Computed values

the gas-phase reaction Co(triaz)3 → Co(triaz)2 + triaz (triaz: 1,3-diisopropyltriazenido) was studied in a collision-limit estimate on r2SCAN-D4//PBE0-D3(BJ) (remark: not checked against measurements; the functionals disagree widely; a ground state's spin is unsure), where its log10(k∞,max/s⁻¹) at 200 °C equals -0.3, its log10(k∞,max/s⁻¹) at 300 °C equals 4.2 and its log10(k∞,max/s⁻¹) at 400 °C equals 7.3.

Within a collision-limit estimate on ωB97M(2)//PBE0-D3(BJ), the gas-phase reaction SiI2 → SiI + I (remark: not checked against measurements) is found to have a log10(k∞,max/s⁻¹) at 200 °C of -14.5, a log10(k∞,max/s⁻¹) at 300 °C of -9.2 and a log10(k∞,max/s⁻¹) at 400 °C of -5.5.

Within a collision-limit estimate on r2SCAN-D4//PBE0-D3(BJ), the gas-phase reaction Be(NH2)2 → Be(NH2) + NH2 (remark: not checked against measurements) is found to have a log10(k∞,max/s⁻¹) at 200 °C of -32.5, a log10(k∞,max/s⁻¹) at 300 °C of -23.7 and a log10(k∞,max/s⁻¹) at 400 °C of -17.5.

the gas-phase reaction SiMe3(GeH3) → SiMe3 + GeH3 was studied in a collision-limit estimate on ωB97M(2)//PBE0-D3(BJ) (remark: not checked against measurements), where its log10(k∞,max/s⁻¹) at 200 °C equals -16.9, its log10(k∞,max/s⁻¹) at 300 °C equals -10.8 and its log10(k∞,max/s⁻¹) at 400 °C equals -6.5.

the gas-phase reaction Ti(NMe2)3(NSi2H6) → Ti(NMe2)3 + NSi2H6 (NSi2H6: disilylamido) was studied in a collision-limit estimate on ωB97M(2)//PBE0-D3(BJ) (remark: not checked against measurements), where its log10(k∞,max/s⁻¹) at 200 °C equals -28.7, its log10(k∞,max/s⁻¹) at 300 °C equals -20.3 and its log10(k∞,max/s⁻¹) at 400 °C equals -14.3.

the gas-phase reaction TiF(OH)3 → TiF(OH)2 + OH was studied in a collision-limit estimate on ωB97M-V//PBE0-D3(BJ) (remark: not checked against measurements), where its log10(k∞,max/s⁻¹) at 200 °C equals -28.7, its log10(k∞,max/s⁻¹) at 300 °C equals -20.5 and its log10(k∞,max/s⁻¹) at 400 °C equals -14.8.

the gas-phase reaction BiCl2(NEt2) → BiCl2 + NEt2 was studied in a collision-limit estimate on r2SCAN-D4//PBE0-D3(BJ) (remark: not checked against measurements), where its log10(k∞,max/s⁻¹) at 200 °C equals 1.1, its log10(k∞,max/s⁻¹) at 300 °C equals 4.3 and its log10(k∞,max/s⁻¹) at 400 °C equals 6.6.

Within a collision-limit estimate on PBE0-D3(BJ), the gas-phase reaction AlBr3(C2H4) → AlBr3 + C2H4 (remark: not checked against measurements) is found to have a log10(k∞,max/s⁻¹) at 200 °C of 11.0, a log10(k∞,max/s⁻¹) at 300 °C of 12.0 and a log10(k∞,max/s⁻¹) at 400 °C of 12.7.

the gas-phase reaction SCl2 → SCl + Cl was studied in a collision-limit estimate on r2SCAN-D4//PBE0-D3(BJ) (remark: not checked against measurements), where its log10(k∞,max/s⁻¹) at 200 °C equals -11.9, its log10(k∞,max/s⁻¹) at 300 °C equals -7.0 and its log10(k∞,max/s⁻¹) at 400 °C equals -3.6.

the gas-phase reaction MoCl5(OEt) → MoCl5 + OEt was studied in a collision-limit estimate on ωB97M-V//PBE0-D3(BJ) (remark: not checked against measurements; unsure, as CCSD(T) disagrees), where its log10(k∞,max/s⁻¹) at 200 °C equals 2.2, its log10(k∞,max/s⁻¹) at 300 °C equals 5.3 and its log10(k∞,max/s⁻¹) at 400 °C equals 7.5.

Within a collision-limit estimate on ωB97M-V//PBE0-D3(BJ), the gas-phase reaction ZrF4(SMe2) → ZrF4 + Me2S (remark: not checked against measurements) is found to have a log10(k∞,max/s⁻¹) at 200 °C of 9.8, a log10(k∞,max/s⁻¹) at 300 °C of 11.1 and a log10(k∞,max/s⁻¹) at 400 °C of 12.0.

the gas-phase reaction ZrCl3(NEtMe) → ZrCl2(NEtMe) + Cl was studied in a collision-limit estimate on CCSD(T)//PBE0-D3(BJ) (remark: not checked against measurements), where its log10(k∞,max/s⁻¹) at 200 °C equals -36.5, its log10(k∞,max/s⁻¹) at 300 °C equals -27.2 and its log10(k∞,max/s⁻¹) at 400 °C equals -20.7.